We ran DFT (PBEsol) on a neutral Sc_Re center in cubic ReScTaZn [#216] (supercell size: 32 atoms, reference: pure elements) and found that its formation energy is 1.81 eV.

We ran PET-MAD-S 1.6 (machine-learned potential) on a neutral B_i center in orthorhombic B2Ru [#59] (24-atom supercell, B-rich conditions) and found that its formation energy is 2.75 eV.

We ran r2SCAN meta-GGA on a neutral Pb_Se center (site 2 of 3) in triclinic ordered PbSe0.5Te0.5 [#1] (supercell size: 24 atoms, reference: pure elements) and found that its formation energy is 2.86 eV.

We ran PBE+D3(BJ) on a neutral V_Se center (site 4 of 4) in trigonal ordered In0.25Ga0.75Se [#156] (supercell size: 32 atoms, reference: pure elements) and found that its formation energy is 1.85 eV.